Simulation summary

According to r²SCAN, FePdPt6 (Fm-3m) has a density of 18.52 g/cm³, an energy above competing phases of 31 meV/atom, a cohesive energy of 5.51 eV/atom and a states at Fermi level of 1.09 per eV per atom.
According to r2SCAN+rVV10, Ba₂TeSe (R-3m) has a density of 5.06 g/cm³, an energy above competing phases of 12 meV/atom and a cohesive energy of 4.66 eV/atom.
According to r2SCAN+rVV10, Hf2TeO6 (P-1) has a density of 8.59 g/cm³, an energy above competing phases of 24 meV/atom and a cohesive energy of 6.60 eV/atom.
At the r²SCAN level, Zn₇W₃O₁₃ (P1) (no spin) shows a density of 7.25 g/cm³ and a cohesive energy of 4.80 eV/atom.
According to r²SCAN, Ca2Ag2SiO5 (P-1) (no spin) has a density of 4.75 g/cm³ and a cohesive energy of 5.22 eV/atom.
According to r²SCAN, Lu₂ZnO₄ (Fddd) has a density of 8.69 g/cm³, an energy above competing phases of 137 meV/atom and a cohesive energy of 6.16 eV/atom.
According to r2SCAN+U, BaSrTiF₆ (Pbcn) has a density of 4.31 g/cm³ and an energy above competing phases of 70 meV/atom.
According to r²SCAN, W₃N₅ (P4/nmm) has a density of 9.77 g/cm³, an energy above competing phases of 233 meV/atom, a cohesive energy of 6.28 eV/atom and a states at Fermi level of 0.17 per eV per atom. When W0.6N (alloy, δ_H^IV, P63) is measured, the density is 10.63 g/cm³ (film, X-ray density from approximate composition).
At the GGA-PBEsol level, Na₂LaSe (P4/nmm) shows a density of 3.29 g/cm³, an energy above competing phases of 106 meV/atom and a states at Fermi level of 0.60 per eV per atom.
According to r2SCAN+rVV10, NiSnSb₂S₆ (P2₁/c) has a density of 4.69 g/cm³, an energy above competing phases of 25 meV/atom and a cohesive energy of 3.64 eV/atom.
At the r²SCAN level, Fe₄Al₃ (I4/mmm) shows a density of 5.67 g/cm³, an energy above competing phases of 38 meV/atom, a cohesive energy of 4.40 eV/atom and a states at Fermi level of 0.33 per eV per atom.
According to r²SCAN, ZrFeSn2 (Cmcm) has a density of 8.11 g/cm³, an energy above competing phases of 228 meV/atom, a cohesive energy of 4.32 eV/atom and a states at Fermi level of 0.40 per eV per atom.
At the r2SCAN+rVV10 level, Cu₃SiTe (I4/mmm) shows a density of 6.89 g/cm³, an energy above competing phases of 125 meV/atom, a cohesive energy of 3.91 eV/atom and a states at Fermi level of 0.32 per eV per atom.
According to r²SCAN, YHfGe₂N₅ (Pnma) has a density of 6.30 g/cm³, an energy above competing phases of 39 meV/atom and a cohesive energy of 5.66 eV/atom.
According to r²SCAN, BePN2 (C2/m) has a density of 2.98 g/cm³, an energy above competing phases of 103 meV/atom and a cohesive energy of 5.09 eV/atom.
At the r²SCAN level, ZrTi₂Mo₁₈Se₂₄ (P-1) shows a density of 6.68 g/cm³, an energy above competing phases of -17 meV/atom and a cohesive energy of 4.68 eV/atom.